Calculations on RbCsTl2BrCl3 in Pm with LAK (remark: doubtful: it includes the strain energy of another functional's geometry) yield a formation enthalpy of -1.79 eV atom⁻¹.

With HSE06, we obtain for K2ZrClI3Br2 in Cm a formation enthalpy of -1.67 eV atom⁻¹.

With MS0, we obtain for Zr2AuB2 in #65 (remark: doubtful: it includes the strain energy of another functional's geometry) a formation enthalpy of -0.80 eV atom⁻¹.

With MS0, we obtain for Ru5RhAl6 in P4/mmm (remark: doubtful: it includes the strain energy of another functional's geometry) a formation enthalpy of -0.85 eV atom⁻¹.

Calculations on In3As2Sb in #36 with LDA (remark: doubtful: it includes the strain energy of another functional's geometry) yield a formation enthalpy of -0.15 eV atom⁻¹.

Calculations on Sn5PbAs6 in #8 with PET-MAD-S 1.6+D3(BJ) (machine-learned potential) yield a formation enthalpy of -0.03 eV atom⁻¹.

With SevenNet-l3i5 (machine-learned potential), we obtain for PdPtAgGa in I4/mmm a formation enthalpy of -0.44 eV atom⁻¹.

Calculations on TaAuAl in P4/nmm with r²SCAN yield a formation enthalpy of -0.26 eV atom⁻¹.

With PBEsol, we obtain for Cs2MgPbS4 in #121 a formation enthalpy of -0.90 eV atom⁻¹.

Calculations on MoCu4 in R-3m with BEEF-vdW yield a formation enthalpy of 0.16 eV atom⁻¹.

With PBEsol, we obtain for BaCa3Pb8 in #155 a formation enthalpy of -0.18 eV atom⁻¹.

Calculations on ZnIn4P4Se in #160 with rMS-RPBEl (remark: doubtful: it includes the strain energy of another functional's geometry) yield a formation enthalpy of -0.28 eV atom⁻¹.

Calculations on Nb2Ta3V in #166 with SevenNet-0 (machine-learned potential) yield a formation enthalpy of 0.20 eV atom⁻¹.

With r²SCAN, we obtain for CsBiS2 in #166 a formation enthalpy of -0.90 eV atom⁻¹.

Calculations on Ag2Al2STe3 in #5 with PET-OMAD-S (machine-learned potential) yield a formation enthalpy of -0.38 eV atom⁻¹.

Calculations on CoAs2O6 in P-31m with PBEsol (remark: not the ground state) yield a formation enthalpy of -1.15 eV atom⁻¹.

With r²SCAN, we obtain for Mg2BiN3 in #36 (remark: doubtful: two programs disagree under PBEsol) a formation enthalpy of -0.20 eV atom⁻¹.

With PET-MAD-S 1.6 (machine-learned potential), we obtain for Cd3S2Se in #44 a formation enthalpy of -0.80 eV atom⁻¹.

With r2SCAN+D3(BJ)+SOC, we obtain for Hf2PdAg3 in #99 a formation enthalpy of -0.25 eV atom⁻¹.

With r²SCAN, we obtain for LaSn2Ge2 in #164 a formation enthalpy of -0.30 eV atom⁻¹.

With PBEsol+D3(BJ), we obtain for KGaGeS4 in #82 a formation enthalpy of -0.87 eV atom⁻¹.

With PBEsol, we obtain for Y3AuZn2 in #123 a formation enthalpy of -0.54 eV atom⁻¹.

With HSE06, we obtain for MgCaAuAg in #216 a formation enthalpy of -0.43 eV atom⁻¹.

With r²SCAN, we obtain for BaCaS2 in #194 a formation enthalpy of -2.40 eV atom⁻¹.

With PET-MAD-S 1.6 (machine-learned potential), we obtain for Hf4CuZnN2 in P-6m2 a formation enthalpy of -0.98 eV atom⁻¹.

Calculations on MgSnSeO6 in #149 with RPA@r2SCAN yield a formation enthalpy of -1.56 eV atom⁻¹.

Calculations on Sc2Ge in #129 with r²SCAN yield a formation enthalpy of -0.79 eV atom⁻¹.

Calculations on pyrite-type PtP2 in Pa-3 with HSE06 yield a formation enthalpy of -0.86 eV atom⁻¹.

Calculations on PbZnSe2 in Pmn21 with HSE06 (remark: doubtful: it includes the strain energy of another functional's geometry) yield a formation enthalpy of -0.66 eV atom⁻¹.

With PBEsol, we obtain for Zn3Al3Sb2AsSe3 in #8 a formation enthalpy of -0.43 eV atom⁻¹.

With PET-OMAD-S (machine-learned potential), we obtain for TaNbW8Mo2 in Cm a formation enthalpy of -0.05 eV atom⁻¹.

Calculations on CaGeTe2 in #123 with vdW-DF3-opt2 yield a formation enthalpy of -0.87 eV atom⁻¹.